[HSE06 ΔSCF on r2SCAN+rVV10 geometries] clean (0001) surface of β-Si₃N₄, F atom (bonded to Si of the surface; F-surface Si 1.61 Å) of reacted CF4 (split into CF2 (on N) and 2 × F (on Si)), surface coverage 0.67 nm⁻² (remark: its lab check passed, but had no case like this; the surface is metastable, as it has a lower form; other products may be lower): EB(F 1s) (adsorbate-free surface E_vac = 0, calibrated to one experimental line) = 691.50 eV
[DD-RSH-CAM] cubic Zn₄SeS₃ (space group P4̄3m, cubic), substitutional Ni impurity at the Zn site (NiZn), chemically ordered alloy: nearest-neighbour Ni–S distance, charge state 0 = 2.34 Å, distance of the Ni atom from the lattice site, charge 0 = 0.10 Å, nearest-neighbour Ni–S distance, charge state -1 = 2.32 Å, distance of the Ni atom from the lattice site, charge -1 = 0.12 Å
[ωB97M-V/C-PCM//B3LYP-D4] aqueous TaO(OH)₂-OTaO(OH)₂ + F⁻ reaction (Ta–O cleavage, Ta₂O₅ cluster model), 2 extra explicit H2O, [etchant] = 1 M, incoming ligand coordinates to the metal first (remark: this method missed its lab check; rough, as its top isn't a saddle; the metal has fewer neighbors than in many solids, so may react far more easily than its film; the metal may hold too few waters; ωB97M-V's barriers on metals are below measured ones; forms with a further bridge, which can be much lower, were left out): ΔG‡(25 °C, largest rise from reactants or any earlier minimum) = 56.2 kJ mol⁻¹, log10(k_Eyring/s⁻¹) per bond at 25 °C with 1 mol/L etchant = 2.9
[HISS] zinc-blende GaSb (space group F-43m), Ti on Ga's site, net spin 1 μB at charge 0 and 2 μB at charge -1 (remark: such barriers missed their lab check, and real ones can be far lower): classical thermal barrier for electron capture from the 1D configuration-coordinate model, starting charge state 0 = 1.29 eV, Marcus barrier for electron capture in charge state 0 = 1.19 eV, hole capture barrier from Marcus theory (initial charge state -1) = 0.48 eV
[HSE06 hybrid DFT] wurtzite gallium nitride (space group P6₃mc, hexagonal), defect pair of a substitutional Mn impurity at the Ga site and a substitutional Cd impurity at the Ga site (MnGa–CdGa), charge +1, spin 1, about Cs symmetry, nucleus: Cd with 4 N at 2.15 to 2.28 Å, part of the defect, 3.24 Å from the atom with the most spin (remark: the isotropic part lacks core polarization): smallest-magnitude eigenvalue of the ¹¹¹Cd hyperfine tensor A = -28.5 MHz, middle-magnitude eigenvalue of the ¹¹¹Cd hyperfine tensor A = -28.9 MHz, principal component of the ¹¹¹Cd A tensor largest in absolute value = -32.6 MHz
[HSE06 on r2SCAN geometries] non-crystalline Ga-Zn oxide of metal composition Ga:Zn = 1:1, Zn atom (bonded to 4 O at 1.93 to 2.03 Å), pristine, quenched model 6 (remark: such values missed their lab check; a learned potential made the glass): ⁶⁷Zn NQCC (C_Q) = 25.8 MHz
[RPBE] dangling O bond (O bonded to only one Hf) near the amorphous HfO₂/single-layer MoS₂ interface, 1.4 Å into the amorphous HfO2 from interface 1, total charge 0, reaction: O-H + H′2 → O-H′ + HH′ (remark: one path at one site in one model; not checked against measurements): initial-state energy EIS referenced to the isolated neutral passivated dangling bond and H₂(g) = 0.80 eV, EFS relative to isolated neutral passivated site + H₂(g) = 0.80 eV
[r2SCAN meta-GGA] non-polar orthorhombic Hf₀.₇₅Zr₀.₂₅O₂ (space group Pbcn) doped with 6.25 cat.% Ga and charge-balanced by oxygen vacancies on 1.56% of oxygen sites, zero stress, one Hf₂₃Zr₇Ga₂O₆₃ special quasirandom structure (SQS) (remark: not checked against measurements): shortest axis of the pseudocubic unit cell = 4.917 Å, intermediate pseudocubic lattice constant = 5.203 Å, max(apc, bpc, cpc) = 5.702 Å
[HSE06 hybrid DFT] hafnon (hafnium silicate), defect pair of a substitutional Y impurity at the Hf site and antisite Si on the Hf sublattice (YHf–SiHf), charge 0, spin 1/2, about Cs symmetry, nucleus: O with 1 Si at 1.61 Å and 2 Hf at 2.12 to 2.27 Å, 2.7 Å from the atom with the most spin, mean of 2 alike (remark: a lower, rearranged state exists): ¹⁷O isotropic hyperfine coupling constant = -1.41 MHz, ¹⁷O anisotropic HFCC A_aniso (A∥ = A_iso + 2A_aniso) = -5.17 MHz, net spin within the atom's Voronoi cell = 0.026 electrons, Np↑ − Np↓ in the atom's PAW sphere = 0.024 electrons
[r2SCAN+rVV10] Pb/Ag(111) (single adatom) (remark: this method missed its lab check on metal adatoms): atomic adsorption energy with respect to the isolated atom (negative means binding) = -2.771 eV
[r2SCAN + T-matrix and Boltzmann transport] rhombohedral indium gallium zinc oxide (ZnInGaO₄) (space group R3m, rhombohedral), substitutional Na impurity at the Zn site (NaZn), ordered host, 1×10²⁰ defects per cm³ in charge state -1, at 300 K, within the RTA, excluding free-carrier scattering (remark: this method missed its lab check on dopants that give free carriers; the defect's scattering is probably a little low; the change in the bonds probably reaches beyond the atoms calculated; the real, disordered material conducts heat much less well): phonon MFP Λ at κ_cum/κL = 50% = 180 nm
[r2SCAN+rVV10] pseudomorphic Al on bare cubic TaN(100) (remark: this method missed its lab check on wetting; includes a change of the substrate itself; a soft, vacancy-free slab, unlike the real crystal): incremental formation energy per atom of layer 3 vs. unstrained bulk metal = 0.06 eV